Simulation summary

[HISS] extra O atom at an interstitial site near the amorphous HfO2/amorphous InGa3Zn2O8 interface, site 1.0 Å deep on the a-InGa3Zn2O8 side of interface 2, coordination 1 Hf + 1 In + 2 O for q = +2, 2 Hf + 1 In for q = -2 (remark: one site in one model; a metastable level in HSE06; the defect moves or rebonds away from this site; not converged with the cell's size; the same calculation in HSE06 missed its lab check): ε(-1/-2) − E_VBM, a-InGa3Zn2O8 = 1.95 eV
[r2SCAN ΔSCF on r2SCAN+rVV10 geometries] anatase TiO2(001) hydroxylated to 4.7 terminal OH groups/nm², Ti atom (in C4H11O3Ti; bonded to 3 O, and to 2 O of the surface) of the adsorbed product of the step O-Ti(OEt)3* + H2O → O-Ti(OH)(OEt)2* + EtOH (earlier: Ti(OEt)4 monomer binds at O-H and loses OEt as EtOH), coverage 0.78 × 10¹⁴ cm⁻² (remark: not checked against measurements; the real surface's full reconstruction is left out; the product may have lower forms; less sure for a transition metal in a compound): core-level Ti 2p3/2 binding-energy shift (relative to Ti bonded to 4 O in gaseous Ti(OEt)4) = 0.38 eV, initial-state part of the Ti 2p3/2 shift (relative to Ti bonded to 4 O in gaseous Ti(OEt)4) = 1.53 eV, final-state (screening) part of the Ti 2p3/2 shift (relative to Ti bonded to 4 O in gaseous Ti(OEt)4) = -1.15 eV
[B3LYP-D4/C-PCM] the third transition state in the aqueous cleavage of the Si-O bond of SiF3-OSi(OH)3 (a cluster model of SiO2) by HF2⁻, 2 further explicit waters, etchant at 1 mol/L, associative path; at this point: H transfer: length of the Si–O bond to the leaving group = 1.845 Å, magnitude of the imaginary wavenumber = 348 cm^-1
[HSE06 hybrid DFT] zinc-blende ZnS (space group F-43m), Zn vacancy defect neighboring Zn-site Sn (Vac_Zn–Sn_Zn), most stable configuration on the diffusion path (remark: a rival form or path lies close; not checked against measurements): defect relaxation volume for q = 0 = 3.8 Å^3
[PBEsol at r2SCAN's lattice] 3C-SiC (space group F-43m), B on Si's site next to N on C's site, 3C polytype, charge 0, C3v symmetry: mean B–C distance (defect B to 3 C neighbours) = 1.664 Å, mean N–Si distance (defect N to 3 Si neighbours) = 1.823 Å
[ωB97M-V/SMD//B3LYP-D4 with 12 explicit outer waters] [CuF(H2O)5]²⁺(aq), spin-1 octahedral complex (remark: a species often fell apart among outer waters): total IAO charge of the explicit outer hydration shell = 0.81 e
[TASK on r2SCAN geometries] cubic In2O3 (space group Ia-3) in which Te replaces 3.12% of the In atoms (9.5×10²⁰ cm⁻³), ordered array of neutral impurities, 6 nearest-neighbor O, pure host's r2SCAN lattice, local symmetry 3, spin-orbit coupling neglected (remark: the same calculation in HSE06 missed its lab check; another form is close in energy, and other methods may prefer it): calculated doping-induced band gap change between the host-like band edges = 0.269 eV
[r2SCAN with HSE06 band edges] Al3InAs4 (space group P-43m), Al-site Pd (Pd_Al), ordered alloy, chemical potentials referenced to the elemental phases (remark: not checked against measurements): formation energy with the Fermi level at midgap = 2.38 eV, q minimizing the formation energy E_f(q) at E_F = E_g/2 above the VBM = -1 e